DFT results

crystal	system	method	remark	result
an O vacancy with added N near the interface of amorphous SiO2 on amorphous InGaZnO4	1.3 Å into the amorphous InGaZnO4 from interface 1	hybrid DFT (HSE06)	one site in one model; a metastable level; the glass itself may hold the carrier; includes a wider rearrangement of the stack; this method missed its lab check	transition level above valence band of amorphous InGaZnO4 (+2/+1) 1.95 eV
O vacancy next to 2 substitutional N on 2 neighboring O sites, near the interface of amorphous Al2O3 on amorphous InGaZnO4	0.2 Å into the amorphous InGaZnO4 from interface 1	DFT (r2SCAN)	one site in one model; one charge is only metastable; the defect moves or rebonds away from this site; includes a wider rearrangement of the stack; an unsure charge correction; the same calculation in HSE06 missed its lab check	transition level above valence band of amorphous InGaZnO4 (+4/+3) 2.36 eV